Calculated properties

When a Ga atom (bonded to 4 O; 3.69 Å from the defect) at an O vacancy (charge 0; the missing O was bonded to 2 In and 1 Ga; nearest metals In at 1.6 Å, Ga at 1.9 Å, In at 2.0 Å, Ga at 3.2 Å and Ga at 3.2 Å) in amorphous In-Ga-Zn-O (In:Ga:Zn = 1:3:2) is calculated with DFT (r2SCAN) (remark: not checked against measurements; a learned potential made the glass; with the core hole its sign may differ), the Ga 1s XPS binding energy shift (initial-state approximation) referenced to the mean of all Ga sites in the defect-free film is 0.03 eV and the Ga 1s binding energy shift without final-state effects, relative to the same atom in the absence of the defect is 0.11 eV.
We ran DFT (r2SCAN) on a Ga atom (bonded to 4 O; 3.33 Å from the defect) at an O vacancy (charge 0; the missing O was bonded to 3 In and 1 Zn; nearest metals Zn at 1.7 Å, In at 1.8 Å, In at 2.6 Å, In at 3.1 Å and In at 3.3 Å) in amorphous InGaZnO4 (cooled at 3 K/ps) (remark: not checked against measurements; a learned potential made the glass; with the core hole its sign may differ) and found that its Ga 1s XPS binding energy shift (initial-state approximation) referenced to the mean of all Ga sites in the defect-free film is -0.06 eV and its Ga 1s binding energy shift without final-state effects, relative to the same atom in the absence of the defect is -0.07 eV.